Computed values

MACE-MPA-0+D3(BJ) (machine-learned potential) predicts that Ba1 In2 O4 (R-3m) has a bulk modulus of 79 GPa. LDA gives Ag1 Ti1 (Pm-3m) a bulk modulus of 136 GPa. PET-OMat-S (machine-learned potential) gives Cd1 Mn1 Pt2 (P4/mmm) a bulk modulus of 147 GPa. r2SCAN predicts that As3 Bi1 La4 Mg4 O2 (Amm2) has a bulk modulus of 79 GPa.